gallium phosphide, P_Ga, charge -1, spin 1/2, about C3v symmetry, nucleus: P with 3 P at 2.29 to 2.30 Å, part of the defect and with the most spin by DD-PBE0 on HSE06 geometries (remark: the isotropic part lacks core polarization) => A_iso(³¹P) 1785 MHz, dipolar ³¹P hyperfine coupling T (A∥ = A_iso + 2T) 95.6 MHz
indium phosphide, Na_In, charge -1, spin 1/2, about C3v symmetry, nucleus: P with 3 In at 2.50 to 2.51 Å and 1 Na at 2.66 Å, 4.55 Å from the atom with the most spin, mean of 3 alike by PBEsol on HSE06 geometries (remark: the isotropic part lacks core polarization; in a test radical the isotropic part was over 25% off the all-electron value) => A_iso(³¹P) 10.3 MHz, dipolar ³¹P hyperfine coupling T (A∥ = A_iso + 2T) 9.39 MHz